Simulation summary

Task: estimate the r²SCAN+rVV10 result for NaGeN in P63mc.
Answer: magnetic moment per atom 0.0 μ_B/atom

Task: estimate the r2SCAN result for LaNi2Rh3 in P6/mmm.
Answer: magnetic moment per atom 0.0 μ_B/atom

Task: estimate the r2SCAN result for Cu2GeTeSe2 in Imm2.
Answer: magnetic moment per atom 0.0 μ_B/atom

Task: estimate the r2SCAN result for LuNb3O6 in P6322.
Answer: magnetic moment per atom 0.0 μ_B/atom

Task: estimate the r²SCAN+rVV10 result for LaAuSe in P63/mmc.
Answer: magnetic moment per atom 0.0 μ_B/atom

Task: estimate the r²SCAN+U+rVV10 result for Co4(HPO2Cl)(H2PO2)3Cl4·4H2O in P1.
Answer: magnetic moment per atom 0.0 μ_B/atom

Q: What does r2SCAN give for Nb2Ni5Cu in Pm?
A: The magnetic moment per atom is 0.0 μ_B/atom.

Q: What does r2SCAN give for Dy2Ge3O9 in P-1 (remark: 4f moments left out)?
A: The magnetic moment per atom is 0.0 μ_B/atom.

Q: What does HSE06 give for La2SnO5 in Pnma?
A: The magnetic moment per atom is 0.0 μ_B/atom.

Q: What does r2SCAN give for CsSi27Sb3 in Cmmm?
A: The magnetic moment per atom is 0.0 μ_B/atom.

Task: estimate the r2SCAN result for ordered Hf0.75Zr0.25O2 in P1.
Answer: magnetic moment per atom 0.0 μ_B/atom

Task: estimate the r2SCAN result for MoIr5Pt2 in R-3m.
Answer: magnetic moment per atom 0.0 μ_B/atom